DFT results

Within r²SCAN, LaAuSi3 in P2/m is found to have an absorptive part ε2 of the interband dielectric function averaged from 800 to 2500 nm of 33.

Au1 Ba3 In1 in Fmmm, no. 69 was studied in r²SCAN, where its maximum ρλ over the transport axes equals 49.6 ×10⁻¹⁶ Ω m².